First-principles data

optPBE-vdW gives Ge substituting for Sn (site 2 of 2) in Sn2PtS3Se3 in P3m1 (1 in 8) a substitutional energy of 0.75 eV. DFT-r2SCAN predicts that the Fe$_{\mathrm{V}}$ defect in t-lanthanum vanadate (1 out of 6) has a net spin magnetisation per cell of 3 μB and a maximum site-projected spin moment of 2.174 μB. r2SCAN+rVV10 gives ordered Sn$_{1.5}$Si$_{0.5}$S$_3$ in R3 (remark: doubtful: it relaxed to a cell whose proportions differ from the given one's by over 8%) a ΔE$_f$ of -0.48 eV/atom. DFT-r2SCAN predicts that the (0001) surface of In2Te in P-3m1 (5.5 Å film) has a mean nearest-neighbour (NN) spacing of 3.163 Å, a vertical distance between the film's topmost and bottommost nuclei of 3.692 Å and a minimum distance between any two atoms of 3.163 Å. DFT-r2SCAN predicts that a neutral S vacancy (site 4 of 6) in NbW3S6Te2 in Cm (24-atom cell) has an average DOS within approximately ±0.4 eV of the Fermi level of 0.348 states/eV per atom. DFT-HSE06 predicts that the neutral V$_{\mathrm{C}}$ defect (site 2 of 3) in Hf$_6$C$_5$O in C2/m (36 atoms per supercell) has an average DOS within approximately ±0.4 eV of the Fermi level of 0.169 states/eV per atom. HSE06@PBE predicts that MgBe3Te4 in P-43m has a calculated band-gap energy of 2.80 eV. r2SCAN+D3(BJ) predicts that Mo3ReS10W in Cm, monoclinic has an a-axis lattice constant of 12.37 Å, a unit cell dimension b of 3.197 Å, a c-axis lattice parameter of 14.21 Å, a theoretical density of 6.053 g/cm^3, a mean nearest-neighbour (NN) spacing of 2.393 Å and a cell angle beta (conventional cell) of 107.1 °. DFT-PBEsol predicts that Zr$_2$GaN in R3m has a K$_0$ of 154 GPa. r2SCAN+rVV10 predicts that the neutral V$_{\mathrm{Nb}}$ defect in ordered Ta$_{0.5}$Nb$_{0.5}$N in P$\bar{3}$m1 (36 atoms per supercell) has an average DOS within approximately ±0.4 eV of the Fermi level of 0.317 states/eV per atom. DFT-HSE06 predicts that SrSb$_2$Se$_4$ in Fdd2 has a calculated largest gap near E$_F$ of 1.843 eV and a calculated E$_{gap}$ (HOMO-LUMO) of 1.843 eV. DFT-HSE06 gives the ZrAgAl(11$\bar{2}$0) surface in P6$_3$/mmc (slab thickness = 6.8 Å) an average DOS within approximately ±0.2 eV of the Fermi level of 0.787 states/eV per atom. DFT-r2SCAN predicts that the neutral Zn$_{\mathrm{Ga}}$ defect in Ir$_2$ZnGa in P4/mmm (32 atoms per supercell) has an average DOS within approximately ±0.4 eV of the Fermi level of 0.299 states/eV per atom. PET-MAD-S 1.6+D3(BJ) (machine-learned potential) predicts that the neutral Ga$_{\mathrm{As}}$ defect in GaAl$_2$AsSb$_2$ in Cm (pure-element reservoirs, 36-atom supercell) has a defect formation enthalpy ΔH$_f$ of 2.42 eV. DFT-PBEsol predicts that the Sn$_{\mathrm{Ge}}$ defect (4-fold site) in La$_2$AgZn$_4$Ge$_3$ in C222 (1 out of 9) has an average DOS within approximately ±0.4 eV of the Fermi level of 0.298 states/eV per atom. HSEsol predicts that the (100) surface of CaAuBiSe3 in P21/m (15.1 Å film) has a valence band maximum below the vacuum level of 5.32 eV. DFT-HSE06 predicts that the Cd$_2$GeSe$_4$(101) surface in I$\bar{4}$2m (slab thickness = 5.2 Å) has a calculated band-gap energy of 2.97 eV. PET-OMat-S (machine-learned potential) gives Ni5GeAs2 in Immm a V/N of 13.0 Å^3/atom. DFT-PBEsol predicts that Rh$_5$Pt$_2$ in I4/mmm has a calculated band-gap energy of 0.00 eV. r2SCAN+SOC predicts that Ti-site vanadium in TiNb$_2$Mo$_5$ in I4/mmm (1 out of 4) (remark: doubtful: it includes the strain energy of another functional's geometry) has a substitutional energy of 0.02 eV. TASK gives WAl5 in P6322 an average DOS within approximately ±0.4 eV of the Fermi level of 0.148 states/eV per atom. DFT-HSE06 predicts that the (110) surface of NbVMo2 in Fm-3m (6.6 Å film) has a calculated band-gap energy of 0.00 eV. HSE12s predicts that the (100) surface of BaAg2Bi2 in P4/nmm (7.4 Å film) has a WF of 4.13 eV. DFT-r2SCAN predicts that the W$_{\mathrm{Zr}}$ defect in Y$_3$Zr$_2$N$_4$ in P$\bar{3}$m1 (1 out of 8) has an a-axis lattice constant of 3.348 Å, a c-axis lattice parameter of 13.96 Å, an avg. dopant–NN distance (6 neighbors) of 2.276 Å and a relative change in volume per atom of -1.181 %. MACE-MPA-0+D3(BJ) (machine-learned potential) predicts that the Sn$_{\mathrm{In}}$ defect in Bi$_3$InSe$_6$ in Cmc2$_1$ (1 out of 4) has a substitutional energy of 0.41 eV. r2SCAN+SOC gives Zr substituting for Sr in SrPdSn3 in I4mm (1 in 5) an average DOS within approximately ±0.4 eV of the Fermi level of 0.358 states/eV per atom. DFT-PBEsol predicts that the Au$_{\mathrm{Ga}}$ defect in cubic spinel zinc gallate (with 12.5% gold) (remark: doubtful: the moment doesn't fit the electron count, so bands are partly filled on this k-mesh) has a net spin magnetisation per cell of 1.333 μB and a maximum site-projected spin moment of 0.533 μB. DFT-PBEsol gives the (10-10) surface of Nb2Mn3Al in P63/mmc (12.5 Å film) an average DOS within approximately ±0.2 eV of the Fermi level of 1.231 states/eV per atom and a spin polarization near E$_F$ of 31.79 %. DFT-PBEsol gives the rock salt neodymium nitride(110) surface (slab thickness = 5.3 Å) a surface energy of 1.63 J/m^2. MS0 gives a freestanding sheet of Mn$_2$Ga$_2$Se$_5$ in P$\bar{3}$m1 (2-layer) (remark: not the ground state; doubtful) a spin polarization near E$_F$ of 67.19 %. SOGGA gives the Zr$_{\mathrm{Ti}}$ defect in TiWNiCu in P4mm (with 25% zirconium) (remark: doubtful: the average over energy may be far from the value at the Fermi level itself, and can even change the other way) an average DOS within approximately ±0.4 eV of the Fermi level of 0.886 states/eV per atom. rVV10 predicts that iodine in P2/c has an a-axis lattice constant of 4.442 Å, a unit cell dimension b of 4.714 Å and a c-axis lattice parameter of 8.908 Å.